When the (110) surface of chalcopyrite CdGeAs2 (space group I-42d) (8.6 Å film) is calculated with PET-MAD-S 1.6 (machine-learned potential), the surface formation energy is 0.59 J m-2.
When the (101) surface of L10 CoPt (space group P4/mmm) (6.5 Å film) is calculated with PBE, the average distance from each atom to its closest neighbor is 2.601 Å, the z_max − z_min of the slab's atomic positions is 4.322 Å and the shortest interatomic contact is 2.596 Å.